Computed values

NiCrTe3 (R-3) | r2SCAN meta-GGA | (ρλ)_max (worst transport axis) 36.2 ×10⁻¹⁶ Ω m² | spin polarisation of the current 68 %
Zr4ZnSb (P4/mcc, tetragonal) | r2SCAN meta-GGA | cell volume per atom 21.4 Å³ per atom
C6H7ClN2O3 (P2_1/c, monoclinic) | r²SCAN+rVV10 | electron effective mass for density of states calculations 14 mₑ | electron effective density of states (Nc) at 300 K 1.3e+21 per cm³ | energy separation between the two lowest conduction bands 0.00 eV | hole effective mass mp* 27 mₑ | DOS effective mass m*_DOS (holes) 19 mₑ | Nv at 300 K 2.1e+21 per cm³
BaGaUO5 (C2/c) | r²SCAN+U | ΔE_hull 24 meV per atom | ρ 6.67 g/cm³
Tl4LaY3Te8 (R-3m, rhombohedral) | r²SCAN+rVV10 | number of 4d electrons per yttrium atom in filled states 1.8 | number of 5s electrons per tellurium atom in filled states 1.7 | tellurium 5s band centre (filled states only, valence band top at zero) -11.10 eV | number of 5p electrons per tellurium atom in filled states 4.5 | tellurium 5p band centre (filled states only, valence band top at zero) -2.59 eV
Y3Pt4Al4 (Immm, orthorhombic) | r2SCAN meta-GGA | bare intraband plasma frequency ħω_p 3.77 eV | smallest principal Drude plasma energy ħω_p 3.10 eV | first (lowest) plasmon energy 14.82 eV | plasmonic figure of merit −ε′/ε″ at 633 nm 0.35 | solar-weighted absorptance of an optically thick sample 39 % | fraction of daylight transmitted by a 10-nm-thick film 32 %
MgPt2Al5 (Immm, orthorhombic) | r2SCAN meta-GGA | (ρλ)_max (worst transport axis) 17.3 ×10⁻¹⁶ Ω m²
Ba2CuMnAl2F14 (C2/c) | r²SCAN+U | average QTAIM charge of Ba 1.77 e | average QTAIM charge of Cu 1.43 e | average QTAIM charge of Mn 1.69 e | average QTAIM charge of Al 2.63 e | average QTAIM charge of F -0.85 e